{"formula": "CoAl2TeO8", "sg": "Cmmm", "case": "neutral Co-on-Al antisite, 24-atom cell, from the pure elements", "xc": "HSE06", "remark": "doubtful", "formation energy E_f [eV]": 4.91}
{"formula": "AlInLa", "sg": "P31m", "case": "neutral vacant In site (Va(In)), 27 atoms per supercell, pure elements as reference", "xc": "PBEsol", "formation energy E_f [eV]": 2.02}
{"formula": "ordered CdS0.25Se0.25Te0.5", "sg": "Pmm2", "case": "neutral vacant S site (Va(S)), 32 atoms per supercell, pure elements as reference", "xc": "LDA", "formation energy E_f [eV]": 2.72}
{"formula": "AlGa2PAs2", "sg": "P3m1", "case": "neutral vacant Al site (Va(Al)) (next to 1 As and 3 P), 48 atoms per supercell, pure elements as reference", "xc": "HSE06", "remark": "doubtful: it includes the strain energy of another functional's geometry", "formation energy E_f [eV]": 5.26}
{"formula": "AlPtTcTi", "sg": "F-43m", "case": "neutral Ti on the Pt site (Ti(Pt)), 32 atoms per supercell, pure elements as reference", "xc": "HSE06", "remark": "doubtful: it includes the strain energy of another functional's geometry", "formation energy E_f [eV]": 2.75}
{"formula": "Sc3RuCo2Ga3", "sg": "P31m", "case": "neutral Ga-on-Co antisite, 27-atom cell, from the pure elements", "xc": "PET-OMat-S (machine-learned potential)", "formation energy E_f [eV]": -0.75}
{"formula": "GaSc2Y3N6", "sg": "Cm", "case": "neutral Sc on the Y site (Sc(Y)) (site 2 of 3), 36 atoms per supercell, pure elements as reference", "xc": "HSE06", "remark": "doubtful: it includes the strain energy of another functional's geometry", "formation energy E_f [eV]": -0.23}
{"formula": "AuPt3Sr2Si4", "sg": "P-4m2", "case": "neutral vacant Si site (Va(Si)) (site 2 of 3), 40 atoms per supercell, pure elements as reference", "xc": "OFR2", "remark": "doubtful: it includes the strain energy of another functional's geometry", "formation energy E_f [eV]": 1.44}
{"formula": "Hf2Ga2Al", "sg": "P4/mbm", "case": "neutral Ga vacancy, 40-atom cell, from the pure elements", "xc": "TM", "remark": "doubtful: it includes the strain energy of another functional's geometry", "formation energy E_f [eV]": 2.39}
{"formula": "Sc3InAl2N6", "sg": "C2/m", "case": "neutral In-on-Sc antisite (site 2 of 2), 36-atom cell, from the pure elements", "xc": "HSE06", "remark": "doubtful: it includes the strain energy of another functional's geometry", "formation energy E_f [eV]": 5.04}
{"formula": "Cu8In3Sn", "sg": "P3m1", "case": "neutral Cu vacancy (site 3 of 4), 36-atom cell, from the pure elements", "xc": "PET-OMat-S (machine-learned potential)", "formation energy E_f [eV]": 0.69}
{"formula": "Pt2SnS2Se4", "sg": "C2/m", "case": "neutral Pt on the S site (Pt(S)), 27 atoms per supercell, pure elements as reference", "xc": "r2SCAN+rVV10", "formation energy E_f [eV]": 1.71}